First-principles data

At the DFT-PBEsol level, W (space group Im-3m) (under uniaxial compression along [110], all other stress components relaxed) shows a compressive Cauchy stress at a compressive strain of 0.8% of 3.21 GPa, a compressive Cauchy stress at a compressive strain of 2% of 8.18 GPa, a compressive Cauchy stress at a compressive strain of 4% of 16.6 GPa, a compressive Cauchy stress at a compressive strain of 6% of 25.0 GPa, a compressive Cauchy stress at a compressive strain of 8% of 32.4 GPa and a compressive Cauchy stress at a compressive strain of 10% of 37.8 GPa. At the transition-state theory on HSE06-D3(BJ)//r2SCAN+rVV10 level, the reaction O-[C4H12NSi]* + Hf(MeCp)2Me(OMe) → O-Hf(MeCp)2(OMe)* + [C4H12NSi]Me (Hf(MeCp)2Me(OMe) = methoxo(methyl)bis(methylcyclopentadienyl)hafnium) at a full inhibitor layer of bis(dimethylamino)dimethylsilane (bound by SiMe2(NMe2)2 + H* → SiC4H12N* + C2H7N; 1.7 per nm²) on amorphous HfO2 with 6.7 OH per nm² (1.19 nm² cell, gas at 10 Pa) (remark: not checked against measurements; from a constrained structure, not a true saddle; one patch of a glass that a learned potential made; other bonds change too; with estimated vibrations) shows a base-10 logarithm of the unimolecular rate constant from the adsorbed state in s⁻¹ at 250 °C of -28.1. According to transition-state theory on RPBE, a single W adatom on Ru(0001) with a quarter monolayer of S (remark: not checked against measurements; the added element's arrangement is assumed; the prefactor is assumed, and may be tenfold off) has an adatom hop rate per path along the easy diffusion direction at 25 °C of 0.0016 s⁻¹, an adatom hop rate per path along the easy diffusion direction at 100 °C of 2.7 s⁻¹, an adatom hop rate per path along the easy diffusion direction at 250 °C of 14000 s⁻¹ and an adatom hop rate per path along the easy diffusion direction at 400 °C of 1.8e+06 s⁻¹. At the DFT-PBEsol level, a single Ni adatom on two layers of pseudomorphic Ni on Cu(100) (remark: the same calculation in r2SCAN+rVV10 missed its lab check on metal adatoms; the added element's arrangement is assumed) shows an adsorption energy relative to the free atom (negative = bound) of -4.680 eV. At the r2SCAN on HSE06 geometries level, a Tc interstitial defect in Si (charge -1, spin 1, about Td symmetry, nucleus: Si with 4 Si at 2.36 Å, 6.08 Å from the atom with the most spin, mean of 24 alike) (remark: sensitive to the k-mesh; the isotropic part lacks core polarization) shows an isotropic hyperfine interaction with the ²⁹Si nucleus of -3.17 MHz and an anisotropic HF interaction constant b for ²⁹Si (defined by A∥ = a + 2b) of -0.33 MHz. At the DFT-HSE06 level, N_O in low-density a-InGaZnO4 (4.75 g/cm³) (oxygen position formerly bound to gallium at 1.84 and 2.02 Å, indium at 2.25 Å and zinc at 2.35 Å, Fermi level at the bottom of the conduction band, relative to half a molecule each of N2 and O2) (remark: a learned potential made the glass; not checked against measurements, and a related check on crystals missed; a single hole may be bound too weakly; one site in one model) shows a formation energy in charge state 0 of 4.70 eV. At the DLPNO-CCSD(T)/CBS//B3LYP-D4 plus ωB97M-V/SMD solvation level, the aqueous reaction HF + Ge(OH)3(OSiH3) → SiH3(OH) + GeF(OH)3 (undissociated molecules at 1 mol/L in pure water, no explicit solvent) (remark: checked against only a few measurements; the continuum hydrates HF too weakly) shows a ΔG at 25 °C of -17.1 kJ mol⁻¹. According to r2SCAN ΔSCF on r2SCAN+rVV10 geometries, an F atom (bonded to Ti; one of 2 alike) of intact adsorbed TiF4 on hydroxylated α-Al2O3(0001) slab carrying 15.3 bridging OH groups per square nanometer of surface (areal coverage of 0.73 per square nanometer) (remark: not checked against measurements) has a F 1s binding energy shift relative to F bonded to Ti in gas-phase TiF4 of -3.34 eV, an initial-state contribution to the fluorine 1s chemical shift from fluorine bonded to titanium in TiF4 vapour of -2.12 eV and a screening contribution to the F 1s binding energy shift with respect to F bound to Ti in gaseous TiF4 of -1.22 eV. According to transition-state theory on optB88-vdW//r2SCAN+rVV10, bis(cyclopentadienyl)dimethylhafnium adsorbed on bare C54-TiSi2(001) (1.57 nm² cell, gas at 10 Pa) (remark: not checked against measurements; a lower, reacted state exists; the slab has a lower form) has a log₁₀ of the equilibrium fractional surface coverage of the undissociated molecule at 250 °C, reactions excluded of -0.8. At the DFT-PBEsol level, Bi solute substituting for Mo at the screw dislocation with Burgers vector 1/2⟨111⟩ in Mo (space group Im-3m) (Burgers vector b = 1/2⟨111⟩, ξ = ⟨111⟩, linear defect density of 1 per 8.1 Å) (remark: the same calculation in r2SCAN missed its lab check in other metals) shows a defect–dislocation binding energy, positive for attraction of 0.85 eV. According to rev-vdW-DF2, c-CCHCHCHCHCH/Rh(211) (remark: this method missed its lab check) has an energy of formation from CH4(g) and H2(g) of 4.61 eV. At the DFT-r2SCAN level, the Ge-H pair (Ge(Si)–H(i)) in α-quartz SiO2 (charge -1, C1 symmetry, local vibrational mode: the 2nd highest of 2, a bend or wag of H across its bond to O, in a phonon gap) (remark: its lab check passed, but had no case like this; the structure may be metastable in r2SCAN) shows a harmonic isotopic shift on replacing ¹⁶O with ¹⁸O at a site 0.98 Å from the defect's H of -17.8 1/cm. According to PBE0-D3(BJ)/SMD//B3LYP-D4 with no outer waters, the aqueous conversion of [Nb(SO4)(OH)3(H2O)2] (distorted octahedral, singlet, ligand bound by 1 sulfuryl O) to [NbO(SO4)(OH)(H2O)3] (pentagonal bipyramidal, singlet, ligand bound by 2 sulfuryl O) (balanced by liquid water; ligand, in any protonation state: sulfate) (remark: not checked against measurements) has a change in standard Gibbs free energy at 25 °C of 4.4 kJ mol⁻¹. At the DFT-r2SCAN level, an O atom (bonded to 3 Ga; 2.56 Å from the defect) at an O vacancy holding one H (charge -1; as H on metal; the missing O was bonded to 3 Ga; nearest metals Ga at 1.9 Å, Ga at 2.0 Å, Ga at 2.6 Å, Ga at 3.2 Å and Ga at 3.4 Å) in amorphous oxide of In and Ga in the atomic ratio 1:5 (remark: such values missed their lab check; a learned potential made the glass; metals trap two of the electrons, and in HSE06 such forms are almost never as stable as charge +1) shows a ¹⁷O QCC (C_Q) of 4.89 MHz and an asymmetry ηQ of the quadrupole coupling tensor of 0.63. According to transition-state theory with Eckart tunneling on r2SCAN-D4//ωB97X-D3(BJ), the gas-phase reaction SiHCl3 + HCl → SiCl4 + H2 (remark: the same calculation in ωB97M-V missed its lab check on rates) has a log₁₀[k∞(100 °C)/(cm³ molec⁻¹ s⁻¹)] of -34.8, a log₁₀[k∞(200 °C)/(cm³ molec⁻¹ s⁻¹)] of -30.2, a log₁₀[k∞(300 °C)/(cm³ molec⁻¹ s⁻¹)] of -27.2 and a log₁₀[k∞(400 °C)/(cm³ molec⁻¹ s⁻¹)] of -25.0. At the DFT-r2SCAN level, the Σ13 (510)[001] symmetric tilt grain boundary in rock-salt TiN shows a site-to-nucleus distance of the largest interstitial site of 2.83 Å. At the harmonic transition-state theory on RPBE//rev-vdW-DF2 level, the elementary step Al(CH3)3* + TaBr5* → Al(CH3)3Br* + TaBr4* on Al-terminated Al3Ta(110) (remark: close to its periodic image, so may depend on the cell's size; only an estimate, as no saddle converged; further bonds break past the saddle) shows a log10 of the forward reaction rate per site in s⁻¹ at unit coverages and 200 °C of 1.3, a log10 of the forward reaction rate per site in s⁻¹ at unit coverages and 300 °C of 3.2, a log10 of the forward reaction rate per site in s⁻¹ at unit coverages and 400 °C of 4.5 and a common logarithm of the rate constant of the back reaction in s⁻¹ per site, at 300 °C and unit coverages of -6.7. At the transition-state theory on r2SCAN+rVV10 level, the reaction NH3(g) + CH3* → NH2* + CH4(g) (exchange with a surface group; the molecule's H atom bonds to the surface group's C atom, and the rest of the molecule stays on the surface) at a surface Ga atom on (0001)-oriented GaN with an otherwise H-terminated surface and one In in place of the nearest top atom of the same kind that is not bound to the reacting site (three out of four top-layer atoms carry H, as does an Ga next to the site, 1.05 nm² simulation cell) (remark: not checked against measurements) shows a log10(rate/s⁻¹) per free site from the gas at 1 Torr, 700 °C of 4.0, a log10(rate/s⁻¹) per free site from the gas at 1 Torr, 900 °C of 3.7, a log10(rate/s⁻¹) per free site from the gas at 1 Torr, 1100 °C of 3.5, a log10[k(700 °C)/s⁻¹], starting from the adsorbed state of 5.7, a log10[k(900 °C)/s⁻¹], starting from the adsorbed state of 6.9 and a log10[k(1100 °C)/s⁻¹], starting from the adsorbed state of 7.8. According to DD-r2SCAN, an Ir interstitial defect in β-Si3N4 (overall spin moment 1 μB when the defect charge is -2, 0 μB when it is -3, metastable arrangement when it is -2) (remark: one charge is never the lowest (negative U)) has a mass-weighted atomic displacement between the relaxed -2 and -3 charge states of 3.48 amu^½ Å and a ΔR_max between charge states -2 and -3 of 0.26 Å. According to BEEF-vdW on rev-vdW-DF2 geometries, an ordered monolayer of the phosphonic acid C6H6F9O3P (R-PO(OH)2 → RPO3H* + H*, R = 1H,1H,2H,2H-perfluorohexyl, H* on a surface anion) on pristine Cu2O(111) (3.23 molecules/nm², 1 per cell) (remark: not checked against measurements; a non-stoichiometric surface may be more stable; includes a rearrangement of the surface) has a ΔE_rxn per molecule (vs uncoated surface + gas, negative if favourable) of -2.50 eV. At the r2SCAN on r2SCAN+rVV10 geometries level, one Kr atom in non-crystalline ZrO2 (most favorable site in one cell, center to nearest glass atom 2.1 Å before insertion, shortest contact after insertion 2.70 Å for Kr–O) (remark: not checked against measurements; a learned potential made the glass; bonds of the glass change) shows a solution energy (relative to the free gas, negative if bound) of 2.03 eV. According to RPBE on rescaled r2SCAN geometries, a self-supporting film (orientation (110), thickness 0.63 nm) of RhAl (space group Pm-3m) (slab of 3 atomic layers, ordered Cl adlayer (8 atoms/nm²) on the top surface, 300 K, transport along [1-10]) (remark: not checked against measurements; the adsorbed atoms are so close that they probably repel and overlap) has a ballistic Landauer conductance per width of 3.11 G₀/nm, a Sharvin conductance per unit cross section GSh/A of 0.376 ×10¹⁵ S/m², a bulk-normalized ballistic conductance per area of 0.897, a conductivity ratio σ/σ_bulk assuming equal, constant relaxation times of 0.456 and a ballistic conductance normalized to the clean-film value in the same crystallographic direction of 0.568. At the DFT-PBEsol level, Hf0.25Zr0.75O2:Ce (Pca2₁, Ce on 6.25% of cation sites) (stress-free, one SQS (Zr23Hf7Ce2O64), homogeneous switching, polar layers become spacers and spacers become polar) (remark: not checked against measurements) shows a reaction energy of polarization switching, E_final − E_initial, without dopant rearrangement of -1.0 meV per formula unit and a Psp (half the switching charge along c) of 51.7 μC/cm2. At the DD-r2SCAN level, an oxygen–silicon divacancy (Vac(O)–Vac(Si)) in zircon (ZrSiO4) (energetically preferred configuration in each charge state) (remark: not checked against measurements) shows a relaxation volume at charge -2, Fermi level at the top of the valence band of 6.0 Å³, a V_rel (q = -2, EF = CBM) of -2.6 Å³, a change in formation energy per unit tensile biaxial strain in the (001) plane for charge state -2 with the Fermi level at the valence band maximum of -94 meV/%, a strain sensitivity of the defect formation energy under [100] uniaxial tensile stress, signed minimum over orientations (q = -2, Fermi level at VBM) of -88 meV/% and a formation energy change per unit tensile strain under [100] uniaxial stress, highest value over orientations, q = -2, EF at the valence band maximum of -2 meV/%. According to transition-state theory on r2SCAN+rVV10, the reaction Ge2H6(g) → GeH3* + GeH3* (dissociative adsorption) at the two atoms of one dimer (bare Ge and bare Ge) on otherwise H-passivated Ge(001)-2×1 surface (surface cell area 2.56 nm²) (remark: this method missed its lab check on barriers) has a log10(rate/s⁻¹) per free site from the gas at 1 Torr, 300 °C of -1.8, a log10(rate/s⁻¹) per free site from the gas at 1 Torr, 400 °C of -1.2, a log10(rate/s⁻¹) per free site from the gas at 1 Torr, 500 °C of -0.8, a log10[k(300 °C)/s⁻¹], starting from the adsorbed state of 5.0, a log10[k(400 °C)/s⁻¹], starting from the adsorbed state of 6.1 and a log10[k(500 °C)/s⁻¹], starting from the adsorbed state of 6.9. According to rev-vdW-DF2, the reaction Al(acac)I* → AlI* + acac* on Al-terminated θ-CuAl2(001) (acac: acetylacetonate) (remark: the surface itself rearranges) has a breaking Al-O bond distance at the TS of 2.70 Å, a magnitude of the TS imaginary frequency with the slab atoms held fixed of 73 1/cm and a ΔE_ZPE‡ for the forward reaction of -0.04 eV. At the r2SCAN+rVV10//rev-vdW-DF2 level, SiBrCl2 adsorbed on Si-terminated tetragonal WSi2(112) (remark: the same calculation in rev-vdW-DF2 missed its lab check; some starts fell apart, so it may be short-lived) shows a formation energy (gas-phase reference states: HCl, SiH4, HBr, H2) of -3.74 eV. At the binary-encounter-Bethe (BEB) theory on Hartree-Fock orbitals with an ωB97M-V threshold level, gaseous SeO3 (name: selenium trioxide) (remark: not checked against measurements) shows a total ionization cross section at an incident electron energy of 15 eV of 0.282 Å², a total ionization cross section at an incident electron energy of 20 eV of 1.33 Å², a total ionization cross section at an incident electron energy of 30 eV of 3.45 Å², a total ionization cross section at an incident electron energy of 50 eV of 5.60 Å², a total ionization cross section at an incident electron energy of 70 eV of 6.40 Å² and a total ionization cross section at an incident electron energy of 100 eV of 6.65 Å². According to DFT-r2SCAN, cubic zinc-blende AlN with 12.5% of the cations substituted by Mg and 12.5% by Sn (0 GPa, Al36Mg6Sn6N48 quasirandom supercell, single configuration) (remark: not checked against measurements) has an a lattice parameter of 4.478 Å. According to scalar-relativistic r2SCAN, a single gas-phase pair of neutral Cl and Cs atoms (Φ = V/VC, with VC the bare-nucleus Coulomb repulsion, lowest electronic state found) (remark: not checked against measurements) has a Coulomb screening factor for atoms 0.25 Å apart of 0.179, a Coulomb screening factor for atoms 0.3 Å apart of 0.142, a Coulomb screening factor for atoms 0.35 Å apart of 0.111, a Coulomb screening factor for atoms 0.4 Å apart of 0.0895, a Coulomb screening factor for atoms 0.45 Å apart of 0.0733 and a Coulomb screening factor for atoms 0.5 Å apart of 0.0612. According to DFT-r2SCAN, Al-site S at the commensurate NiAl(110)/3C-SiC(111) heterointerface, Si-terminated on the SiC side (1 solute per 1.16 nm², 10:14 surface unit cell match, twist angle 10.9°, SiC strain 1.4% and -0.6%) (remark: not checked against measurements; an idealized interface, with no sites tried inside the SiC) has an energy to move a solute from a substitutional site in bulk NiAl to the NiAl fracture surface (negative if bound) of -2.16 eV. According to HSE06-D3(BJ)//r2SCAN+rVV10, the reaction Y* + 3 F* + SiCl4(g) → Y vacancy + YF2Cl(g) + SiFCl3(g) at a top Y atom (originally bonded to 3 O and 3 F) on fluorinated Y2O3(111) surface of the bixbyite phase at a F coverage of 3.1 nm⁻² (surface unit cell of 1.94 nm²) (remark: r2SCAN+rVV10 missed its lab check on which materials etch) has a net reaction energy per atom removed of 8.05 eV.